the reaction HCO* → CH* + O* on Al-terminated θ-CuAl2(001) | RPBE//rev-vdW-DF2 | activation energy from the adsorbed reactant: 0.68 eV
gaseous Co(EtCp)2 | ωB97M-V//PBE0-D3(BJ) (remark: a ground state's spin is unsure) | energy of the quartet relative to the doublet: 18.5 kJ/mol